Simulation summary

r2SCAN+rVV10//rev-vdW-DF2 gives *CH3CCHCCH + *O → *CH2CCHCCH + *OH on Mo(321) (remark: not checked against measurements) a ΔrE for separately adsorbed species of 0.58 eV.
ωB97M-V/SMD//B3LYP-D4 gives NH3-assisted hydrolysis of the Si–N bond in the silicon nitride cluster model Si(OH)3-NH2 in aqueous solution (plus 3 explicit H2O, etchant conc. 1 M, proceeding associatively) (remark: this method missed its lab check; ωB97M-V's Si-N barriers are far below those from measured etch rates) a ΔG‡ at 25 °C (maximum rise in G from the reactants or any prior minimum) of 44.3 kJ mol⁻¹, a log10 of the Eyring rate constant per bond (s⁻¹) at 25 °C and 1 M etchant of 5.0 and a base-10 logarithm of the second-order rate constant per bond in L/(mol·s) from the Eyring equation at 25 °C and infinite dilution of 5.0.
HISS predicts that an O vacancy near the a-HfO2/monolayer-WS2 interface (4.2 Å deep in the a-HfO2 layer measured from interface 1, bonded to 3 Hf) (remark: one site in one model; shallow levels aren't counted; a lower structure may be missing) has a most stable charge state from VBM to CBM of ML WS2 of 2 e.
LAK on r2SCAN geometries predicts that an H atom (neighbours Zn at 1.73 Å (which has 3 O), Ga at 1.85 Å (3 O); nearest O at 2.55 and 2.77 Å) at an O vacancy holding one H (charge 0; as H on metal; the missing O was bonded to 1 Ga and 3 Zn; nearest metals Ga at 1.8 Å, Zn at 1.9 Å, Zn at 2.4 Å, Zn at 2.7 Å and Ga at 2.9 Å) in amorphous In-Ga-Zn oxide (In:Ga:Zn = 1:3:6) (remark: a learned potential made the glass; it may ionize in a larger cell; this form is never the stable one in HSE06) has a spin-up minus spin-down s-electron count in the atomic PAW sphere of 0.019 electrons.
r2SCAN+rVV10 gives the etch step *IrF4 + *F → IrF5(g) (the Ir is an adatom, and takes F from the terrace) on Ir(111) at a terrace loading of 8.8 F/nm² (surface unit cell of 1.02 nm²) (remark: not checked against measurements; its electronic state is in doubt; the open-shell product is less sure) a desorption energy of the product molecule of 3.60 eV.
r2SCAN meta-GGA predicts that F on O's site in amorphous In-Ga-Zn oxide (In:Ga:Zn = 2:2:1) (Fermi level at the conduction band minimum, against ½F2 and ½O2) (remark: a learned potential made the glass; not checked against measurements; some sites trap no further electrons; some of its traps are shallow in r2SCAN, and may ionise in a larger cell) has a standard deviation of the site-dependent formation energy for the charge state q = -1 of 0.45 eV.
r2SCAN+rVV10 predicts that GeMe4 adsorbed on bare Cu(111) (molecular adsorption, coverage 1.14 nm⁻²) has an E_def(surface) of 0.00 eV, an E_def(adsorbate) of 0.01 eV, an adsorbate-slab interaction energy, excluding deformation energies of -0.47 eV and a nonlocal dispersion contribution to the adsorption energy of -0.37 eV.
PBEsol + a Boltzmann size-effect model gives cubic Y-Mg-Cu compound YMgCu4 in #216 (monocrystalline, zero surface specularity, mean over crystallographic orientations) (remark: not checked against measurements; its bulk resistivity comes from a calculation that missed its lab check) a ρ_film (5 nm, 295 K) of 25.8 μΩ-cm, a ρ_film (10 nm, 295 K) of 19.6 μΩ-cm, a ρ_film (20 nm, 295 K) of 16.3 μΩ-cm and a ρ_film (50 nm, 295 K) of 14.4 μΩ-cm.
r2SCAN meta-GGA predicts that a Ga dangling bond (backed by three N) near the interface of Si3N4 on the polar faces of Al0.25Ga0.75N (0.6 Å into the Al0.25Ga0.75N from interface 1, the metal face, (0001), of Al0.25Ga0.75N against Si3N4, total charge 0, reaction: Ga-H + HF → Ga-F + H2) (remark: one path at one site in one model; the bonds that change differ from those named; the start was held apart, and is no minimum; not checked against measurements) has a relative energy of the initial configuration (zero: neutral passivated defect alone + gaseous HF) of 1.87 eV.
r2SCAN meta-GGA gives C on O's site next to Hf on Al's site in alpha-Al2O3 in R-3c (charge +1, C1 symmetry, atom: the defect's C, with 1 O, 3 Al and 1 Hf as neighbours) an on-site force constant along the stiffest axis (all other atoms fixed) of 30.9 eV/Å², an on-site IFC (intermediate axis, other atoms fixed) of 23.9 eV/Å² and a minimum principal value of the onsite force-constant tensor Φii (all other atoms clamped) of 13.4 eV/Å².
r2SCAN meta-GGA gives the point defect Vac_Si in low quartz (SiO2) (spin magnetic moments of 0 and 1 μB in charge states 0 and -1, respectively, metastable in charge state -1) (remark: one charge is never the lowest (negative U); this method missed its lab check) an acceptor ionization energy (0/1-) of 3.42 eV and an Ec − ε(0/1-) of 3.19 eV.
r2SCAN on r2SCAN+rVV10 geometries gives a C atom (in C4F3; bonded to F and C, and to 2 W of the surface) of reacted hexafluorobutadiene (split into 3 × F (on W) and C4F3 (on W)) on bare W(110) slab (adsorbed at a surface density of 0.88 × 10¹⁴ per cm²) (remark: other products may be lower) a Bader charge on C in the ground state of 0.23 e, a final-state Bader charge of C, including the core-hole charge of -0.59 e and an adsorbate's uptake of Bader electrons in response to core ionisation (overstates the charge transfer) of 0.90.
RPBE + Boltzmann transport with electron-phonon scattering predicts that tetragonal Ti-Rh compound Ti2Rh in #139 (remark: the same calculation in r2SCAN missed its lab check on Hall coefficients for a constant mean free path) has a normal Hall coefficient at 295 K (low field along a, negative for n-type conduction) of -0.218 ×10⁻¹⁰ m³/C, an ordinary Hall coefficient R0 in the low-field limit (T = 295 K, H ∥ c, negative for electrons) of 5.04 ×10⁻¹⁰ m³/C, a low-field ordinary Hall constant at 295 K, averaged over field directions (positive if hole-like) of 1.53 ×10⁻¹⁰ m³/C and a phonon-limited μH at 295 K (from directional averages) of 14 cm²/Vs.
transition-state theory on ωB97M-V//PBE0-D3(BJ) predicts that the gas-phase reaction GaMe2(NHEt) → GaMe2(NH2) + C2H4 (remark: not checked against measurements; a lower saddle may have been missed) has a log10(k∞/s⁻¹) at 200 °C of -18.6, a log10(k∞/s⁻¹) at 300 °C of -13.0 and a log10(k∞/s⁻¹) at 400 °C of -9.0.
r2SCAN+rVV10 predicts that polar orthorhombic (Pca21) ZrO2 with Ce on 6.25% of the cation sites ((111) film at -1% biaxial strain, one quasi-random Zr30Ce2O64 cell, uniform polarization reversal with the polar and spacer layers swapping roles) has an average volume per cation in the transition-state structure of 34.20 Å^3 and a calculated band gap (at the transition state) of 2.61 eV.
LAK + Boltzmann transport with a constant mean free path predicts that tetragonal Nb-Be compound Nb3Be2 in #127 (r2SCAN lattice parameters and atomic positions) (remark: the same calculation in r2SCAN missed its lab check) has a single-band carrier concentration at 295 K from the absolute value of the mean RH of 2.86 ×10²² cm⁻³ and a Hall mobility at 295 K divided by the mean free path in nm of 2.31 cm²/Vs.
r2SCAN meta-GGA predicts that an O atom (bonded to 2 Ga and 1 Zn; 2.58 Å from the defect) at an O vacancy (charge 0; the missing O was bonded to 1 In, 1 Ga and 2 Zn; nearest metals Ga at 1.5 Å, In at 1.9 Å, Zn at 2.2 Å, Zn at 2.5 Å and In at 3.5 Å) in melt-quenched amorphous InGaZnO4 (quench rate 270 K/ps) (remark: such values missed their lab check; a learned potential made the glass) has a ¹⁷O quadrupole coupling C_Q (eQV_zz/h) of 6.00 MHz and an EFG tensor asymmetry of 0.58.
rev-vdW-DF2 gives OCCHCO adsorbed on the Ru(10-11) surface a shortest adsorbate-to-substrate O–Ru bond distance of 2.07 Å, a shortest adsorbate-to-substrate C–Ru bond distance of 2.05 Å, a maximum O–C bond distance in the adsorbate of 1.37 Å, a d_max(C-C) within the adsorbate of 1.44 Å and an intra-adsorbate C–H bond length of 1.10 Å.
RPBE on r2SCAN geometries gives the point defect Ta_i in cubic titanium nitride (TiN) in #225 (remark: not checked against measurements; it pushes an atom of Ti off its site) a dissolution energy of Ta, referenced to bulk Ta of 9.73 eV.
LC-ωPBE-D3(BJ)/SMD//B3LYP-D4 gives the breaking of the Al-N bond in a cluster model of AlN, Al(OH)2(H2O)-NHAl(OH)2(H2O), on reaction with H2SO4 in the aqueous phase (3 more waters included explicitly, 1 mol dm⁻³ etchant with its components already associated, metal first takes up the new ligand) (remark: this method missed its lab check; the metal has fewer neighbors than in many solids, so may react far more easily than its film; the metal may hold too few waters; ωB97M-V's barriers on metals are below measured ones; forms with a further bridge, which can be much lower, were left out) a ΔG‡ at 25 °C (maximum rise in G from the reactants or any prior minimum) of 92.1 kJ mol⁻¹ and a lg(k/s⁻¹) per bond from Eyring theory at 25 °C and c(preassociated etchant) = 1 mol/L of -3.3.
r2SCAN+rVV10 predicts that a substrate-free Hf0.5Zr0.5O2 film 4 cation layers thick, cut parallel to the (001) plane of the non-polar Pbcn crystal (clean slab, Hf and Zr on alternating planes, indexed to a 5.0 × 5.7 × 5.2 Å bulk cell) (remark: not checked against measurements) has a mean cation–anion bond length in cation layer 1 (numbered from the surface, average of the two faces) of 2.023 Å and a mean cation–anion bond length in cation layer 2 (numbered from the surface, average of the two faces) of 2.085 Å.
r2SCAN+rVV10//rev-vdW-DF2 predicts that the reaction CH2NC* → CH2* + CN* on Si-terminated CoSi2(111) (remark: the same calculation in rev-vdW-DF2 missed its lab check) has an activation barrier relative to the adsorbed reactant of 1.06 eV.
r2SCAN + transition-state theory predicts that an O vacancy in amorphous In-Ga-Zn oxide (In:Ga:Zn = 1:4:1) (174-atom sample no. 7) (remark: a learned potential made the glass; not checked against measurements) has a log10 defect diffusivity (cm²/s), 100 °C, EF at conduction band minimum, trapping at q = 0 of -23.5, a log10 defect diffusivity (cm²/s), 200 °C, EF at conduction band minimum, trapping at q = 0 of -19.1, a log10 defect diffusivity (cm²/s), 300 °C, EF at conduction band minimum, trapping at q = 0 of -16.2 and a log10 defect diffusivity (cm²/s), 400 °C, EF at conduction band minimum, trapping at q = 0 of -14.2.
RPBE//rev-vdW-DF2 gives dissociation of adsorbed CH2OH into CHOH* and H* on Al-terminated RuAl(100) (remark: not checked against measurements) a ΔrE for separately adsorbed species of 1.26 eV.
r2SCAN (VASP) gives Tl replacing Ge at the coherent twin interface with (111) twin plane in cubic Ge in #227 (q = -1) a net atomic charge of Tl from Bader analysis, site nearest the fault plane of 0.0 e, a minimum Tl–Ge separation for the site nearest the fault plane of 2.588 Å, an off-site shift Δr(Tl) at the site closest to the fault of 0.02 Å, a Bader charge of Tl far from the fault of 0.0 e, a d_min(Tl–Ge) far from the fault of 2.583 Å and an off-site shift Δr(Tl) at a site remote from the fault of 0.00 Å.
B2GP-PLYP-D3(BJ)//ωB97X-D3(BJ) gives the gas-phase dissociative electron attachment e⁻ + SeMe(vinyl) → Se(vinyl) + CH3⁻ (remark: not checked against measurements) a 0 K thermochemical threshold energy of 2.60 eV.
r2SCAN+rVV10 gives C2H6 on defective single-layer MoS2 (unsupported), with 1 in 16 S sites of the top S layer vacant (molecular adsorption, coverage 0.72 nm⁻²) a Bader charge on the adsorbate (net, positive for electron loss) of -0.02 e and a vacuum level shift upon adsorption of -0.03 eV.
r2SCAN+rVV10 gives SiCl4 adsorbed on the clean GaAs(110) surface (coverage 0.74 per nm², reacted: split into SiCl3 (on As) and Cl (on Ga), 1 Si-Cl bond opened) (remark: this method missed its lab check; other products may be lower) an adsorption energy with surface reaction, referenced to the gas-phase molecule (exothermic negative) of -1.24 eV.
PBE0-D3(BJ)//ωB97X-D3(BJ) predicts that the gas-phase dissociation ZnMe(SMe) → Zn(SMe) + CH3 (remark: not checked against measurements) has a 0 K bond dissociation energy of 2.99 eV.
scalar-relativistic LDA gives an isolated pair of neutral C and Ge atoms (lowest electronic state found, classical scattering by the repulsive part of the potential, by centre-of-mass energy) (remark: not checked against measurements) a transport cross section at 100 eV of 2.11 Å², a transport cross section at 300 eV of 1.17 Å², a transport cross section at 1000 eV of 0.556 Å² and a transport cross section at 3000 eV of 0.233 Å².
HSE06 hybrid DFT gives ZrO2:Gd,Si (P21/c monoclinic), Gd on 12.5% and Si on 6.25% of cation sites, compensating vacancies on 3.12% of O sites (cell and ions relaxed to zero stress, single Zr26Gd4Si2O62 SQS cell) (remark: not checked against measurements) an average high-frequency dielectric constant ε∞ of 4.27.
harmonic transition-state theory on rev-vdW-DF2 predicts that Ni(CO)2* dissociation into Ni(CO)* and CO* on Ni(111) (remark: this method missed its lab check on barriers) has a lg(k_fwd/s⁻¹) at 200 °C of 9.8, a lg(k_fwd/s⁻¹) at 300 °C of 10.3, a lg(k_fwd/s⁻¹) at 400 °C of 10.6 and a base-10 logarithm of the per-site reverse rate constant in s⁻¹ at 300 °C and unit coverages of 11.2.